DFT results

compound; case; method; remark; result
4H-SiC; Cu on the C site, lattice site of multiplicity 2 and Wyckoff letter a, bonded to 4 Si, bond lengths averaging 1.89 Å; r2SCAN with HSE06 band edges; "less sure for a partly filled d or f shell; a charge may not be stable; the host's gap may be too narrow; this method missed its lab check"; "charge-state transition level (+1/+2) referenced to the VBM 1.34 eV; charge-state transition level (+1/+2) under the CBM 1.79 eV; charge-state transition level (−2/−1) referenced to the VBM 3.08 eV; charge-state transition level (−2/−1) under the CBM 0.06 eV"
a-TiO₂ with a surface OH coverage of 4.1 per nm²; "reaction O-H* + Hf(NMe2)4 → O-Hf(NMe2)3* + HNMe2 (Hf(NMe2)4 = tetrakis(dimethylamido)hafnium) at a full inhibitor layer of 3-hexyne (bound by hexyne + H* → C6H11*; 2.7 per nm²), less one molecule per cell,, lateral cell area: 1.46 nm²"; r2SCAN+rVV10; one patch of a glass that a learned potential made; "reacting H-N distance at the transition state 1.58 angstrom; reacting Hf-O distance at the transition state 2.35 angstrom; reacting O-H distance at the transition state 1.03 angstrom; reacting Hf-N distance at the transition state 2.38 angstrom"
the reaction SiH3Br* → SiH3* + Br* on Si-terminated TiSi(210) (axes b < c < a); -; harmonic transition-state theory on r2SCAN+rVV10//rev-vdW-DF2; "the same calculation in rev-vdW-DF2 missed its lab check on barriers; it probably has a faster way to split"; "log10 of the rate constant of the forward reaction in s⁻¹ at 200 °C 12.4; log10 of the rate constant of the forward reaction in s⁻¹ at 300 °C 12.4; log10 of the rate constant of the forward reaction in s⁻¹ at 400 °C 12.4; log₁₀(k_−1/s⁻¹), reverse step, per site with θ = 1 for each reacting adsorbate, T = 300 °C 10.4; log10 of the reactive sticking coefficient at 300 °C 0.0"
Si₃Ge (P-4m2) doped with carbon to 7.5×10²⁰ cm⁻³ (6.25% of the germanium sites); ordered alloy, neutral dopants in a periodic supercell, undoped r2SCAN lattice parameters, without SOC; TASK on r2SCAN geometries; not checked against measurements; electron–dopant scattering potential (rms matrix element × cell volume) for states 0.57 Å⁻¹ apart and 0.21 eV from the band edge 18 eV Å³
Si–N hydrolysis (cluster: Si(NH₂)₃-NHSi(CH₃)₃, model for: SiCN, reagent and solvent: water); 3 additional explicit water molecules, pure water, associative mechanism; ωB97M-V/SMD//B3LYP-D4; this method missed its lab check; "ΔGRC relative to isolated reactants (T = 25 °C) 10.1 kJ/mol; Gibbs energy of activation Δ‡G for TS1 measured from the isolated reactants (formation of the Si-O bond, 25 °C) 78.3 kJ/mol; free-energy difference at 25 °C (first intermediate, an adduct, minus separated reactants) -3.8 kJ/mol; ΔG of TS2 vs. separated reactants (H transfer, 25 °C) 29.4 kJ/mol; second-intermediate free energy referenced to the free reactants (adduct, 25 °C) 22.7 kJ/mol; free energy of the H-transfer transition state TS3 relative to the isolated reactants at 25 °C 23.1 kJ/mol"
gaseous PbH2; name: lead dihydride; PBE0-D3(BJ)//ωB97X-D3(BJ); not checked against measurements; "IE_v 8.95 eV; adiabatic ionization potential (cation consists of loosely bound fragments) 6.77 eV; EA_v 1.02 eV; adiabatic electron affinity Eea 1.06 eV; negative-ion vertical detachment energy 1.05 eV"
a C dangling bond (backed by three Si, a C adatom over a second-layer C) with added H near the interface of SiO2 on the polar faces of 4H-SiC; 0.4 Å into the amorphous SiO2 from interface 1, the Si face, (0001), of 4H-SiC against SiO2; HSE06; one site in one model; net spin magnetic moment in charge state 0 0.00 μ_B
amorphous Al2O3 with 7.2 OH per nm²; "MoO2Cl2 adsorbed on a full inhibitor layer of chlorotrimethylsilane (bound by SiMe3Cl + H* → SiC3H9* + HCl; 2.7 per nm²), less one molecule per cell,, 1.11 nm² cell"; transition-state theory on HSE06-D3(BJ)//r2SCAN+rVV10; "not checked against measurements; one patch of a glass that a learned potential made; the slab has a lower form; with estimated vibrations"; "activation energy for molecular desorption from the Arrhenius equation at 400 °C 1.18 eV; lg(k_des/s⁻¹), molecular desorption, T = 250 °C 6.4; lg(k_des/s⁻¹), molecular desorption, T = 400 °C 9.0; lg(k_des/s⁻¹), molecular desorption, T = 550 °C 10.6"